HSE06 predicts that N on O's site near the interface of amorphous SiO2 on amorphous InGaZnO4 (6.3 Å into the amorphous InGaZnO4 from interface 2) (remark: one site in one model; the glass itself may hold the carrier; includes a wider rearrangement of the stack; an unsure charge correction; its depth differs with its charge; this method missed its lab check) has a +5/+3 CTL referenced to the VBM of amorphous InGaZnO4 of 1.83 eV.
LAK with a full core hole on r²SCAN geometries predicts that an O atom (neighbours Ga at 1.85 Å (which has 4 O), In at 2.22 Å (5 O), In at 2.34 Å (6 O)) in amorphous 2:1:3 indium-gallium-zinc oxide (defect-free, melt-quenched sample 1, broadened by 1 eV, energy scale aligned to the experimental peak of ZnO) (remark: not checked against measurements; a learned potential made the glass) has a X-ray absorption cross-section σ at O K-edge peak 1 of 4 of 0.82 Mb, an O K-edge XAS peak cross-section (peak 2 of 4) of 0.84 Mb, an oxygen K-edge X-ray absorption cross section at peak 3 of 4 of 0.90 Mb and a σ_peak (O K-edge, peak 4 of 4) of 0.32 Mb.